HfC (hafnium carbide) in Fm-3m, (111)-oriented surface, 16.1 Å slab, with a stepped cut in a cell of 6.56 × 6.56 Å at 60°, on one of the slab's two faces, for the C atom 2.35 Å below the outermost atom by r2SCAN (remark: r2SCAN probably overstates the clean faces' magnetism; may depend on the slab's thickness) -> Bader charge -2.04 e, shortest C-Hf distance 2.187 Å, atomic magnetic moment 0.01 μB
ZrC (zirconium carbide) in Fm-3m, (111)-oriented surface, 16.3 Å slab, with a stepped cut in a cell of 6.66 × 6.66 Å at 60°, for the outermost C atom by r2SCAN (remark: may depend on the slab's thickness; r2SCAN probably overstates the clean faces' magnetism; the clean faces are a reconstruction, which may need heat to form) -> Bader charge -0.92 e
TaN in P-6m2, (11-20) surface, WC-type structure, 16.1 Å slab, with a stepped cut in a cell of 2.88 × 10.17 Å, on one of the slab's two faces, for the outermost Ta atom by r2SCAN (remark: r2SCAN probably overstates the clean faces' magnetism) -> Bader charge 1.47 e, shortest Ta-N distance 2.079 Å, atomic magnetic moment 0.08 μB
HfSi2 in Cmcm, (110) surface, C49 structure, axes c < a < b, 17.7 Å slab, cut between atomic planes 0.70 Å apart, with Si outermost on both sides, reconstructed in a cell of 3.64 × 15.05 Å, on one of the slab's two faces, for the Si atom 1.45 Å below the outermost atom by r2SCAN (remark: r2SCAN probably overstates the clean faces' magnetism; may depend on the slab's thickness; the slab may have begun to change phase, so it may depend on the thickness) -> Bader charge -0.59 e, shortest Si-Si distance 2.366 Å, atomic magnetic moment 0.00 μB
MoP (molybdenum phosphide) in P-6m2, (11-20)-oriented surface, WC-type structure, 16.2 Å slab, cut between atomic planes 1.62 Å apart, with Mo and P outermost on both sides, reconstructed in a cell of 3.18 × 11.21 Å, on one of the slab's two faces, for the Mo atom 1.12 Å below the outermost atom by r2SCAN (remark: r2SCAN probably overstates the clean faces' magnetism; may depend on the slab's thickness) -> Bader charge 0.70 e, shortest Mo-P distance (the lower of its 2 distinct values) 2.407 Å, shortest Mo-P distance (the higher of its 2 distinct values) 2.41 Å
AlN (aluminum nitride) in F-43m, (111)-oriented surface, 20.2 Å slab, with a stepped cut in a cell of 6.18 × 6.18 Å at 60°, on one of the slab's two faces, for the Al atom 0.63 Å below the outermost atom by r2SCAN (remark: may depend on the slab's thickness) -> Bader charge 2.41 e, shortest Al-N distance 1.781 Å